DFT results

According to r2SCAN meta-GGA, a random substitutional alloy of DyRu0.25Co0.75Si in Pnma has a mean absolute local spin moment on Co (atomic spheres, 4f moments excluded) of 0.93 Bohr magnetons and a mean absolute local spin moment on Ru (atomic spheres, 4f moments excluded) of 0.06 Bohr magnetons.
At the r2SCAN meta-GGA level, a random alloy of DyCo0.5Ru0.5Si in Pnma shows a mean absolute local spin moment on Co (atomic spheres, 4f moments excluded) of 0.77 Bohr magnetons.